1. L12 Ni₃Ge, (1 1 1)-oriented surface: DFT (r2SCAN) workfunction 4.91 eV
2. tetragonal VS₂ (I-42d): DFT (r2SCAN) maximum local magnetic moment 1.08 μB, saturation magnetization 0.16 T, FM stabilisation energy against the most favourable competing order 47 meV per magnetic atom
3. Mo5SiAs2 (I4/mcm): DFT (r2SCAN) magnetic moment 0.00 μ_B/atom
4. tetragonal NaPrSeS (P4/mmm): r2SCAN+rVV10 E_form -1.90 eV/atom
5. monoclinic ordered SnTe₀.₅Se₀.₅ (P2₁/c), temperature: 600, bands: hse06, carriers: electrons, doping: 19: strained cells' levels (r2SCAN, without spin-orbit coupling) deformation potential Ξ of the conduction band 5.3 eV
6. tetragonal Mg₅Al₁₆O₃ (I4mm): DFT (r2SCAN) incompressibility 74 GPa
7. Rb3K3BaHfNb6O21 (P1): DFT (r2SCAN) static εr 39.7
8. chalcopyrite BeSiAs₂: DFT (r2SCAN) ion-clamped dielectric constant (r²SCAN) 9.63
9. Li2Mg2SiTe (R-3m): DFT (r2SCAN) incompressibility 42 GPa
10. hexagonal Ti₃Nb₂C₃N₂ (P6₃mc): DFT (r2SCAN) crystal density 6.32 g/cm^3, decomposition energy (negative if stable) 27 meV per atom, atomisation energy per atom 7.16 eV/atom, electronic DOS g(EF) 0.30 per eV per atom
11. tetragonal NiIr₂Zn (I4/mmm): DFT (r2SCAN) maximum local magnetic moment 0.92 μB, saturation magnetization 0.42 T, abs((N_↑ − N_↓)/(N_↑ + N_↓)) at EF 0.00 %, FM stabilisation energy against the most favourable competing order 26 meV per magnetic atom
12. tetragonal LiBSe₂ (I-42d): r2SCAN+rVV10 E_form -0.67 eV/atom